Calculated properties

crystal	space group	functional	bulk modulus K [GPa]
tetragonal Sr₅Ag₂O₈	I4/mmm	DFT (r2SCAN)	99
Y3Zn4Ga2	C2/m	DFT (r2SCAN)	78
monoclinic Mg₈RhZn₂	C2/m	DFT (r2SCAN)	51
trigonal InGaTeO₆	P3̄1c	DFT (r2SCAN)	175
orthorhombic Mg₂CoRuAs₂	Ibam	DFT (r2SCAN)	108
Ba3ZnGa	Cmcm	r2SCAN+rVV10	17
monoclinic RbVP₂S₇	C2	r2SCAN+rVV10	24
Pd6Au2Zn	C2/m	DFT (r2SCAN)	172
triclinic C₂₈H₂₈CdCl₂N₈	P1̄	r2SCAN+rVV10	16
tetragonal MoNiPdPt	P4mm	DFT (r2SCAN)	237
CaLa5Bi6	C2/m	r2SCAN+rVV10	49
tetragonal YZn₃Ga	I4mm	DFT (r2SCAN)	87